At the PET-MAD-S 1.6 (machine-learned potential) level, the Lu-Ni-In compound LuNiIn2 (Cmcm) (under biaxial strain of +1.2% in the (001) plane) shows an E_strained − E_unstrained of 1.600 meV/atom and a half-trace of the in-plane stress tensor (compression negative) of 1.087 GPa. According to GGA-PBEsol, MnS2 (Fd-3m) has a near-Fermi-level density of states (DOS, window half-width ≈ 0.4 eV) of 0.408 states/eV per atom, a DOS spin polarization near EF of -9.14 % and a maximum site-projected spin moment of 2.719 μ_B. As measured, MnS2 (pyrite, Pa-3) has an ordered moment of 5 μB (for Mn).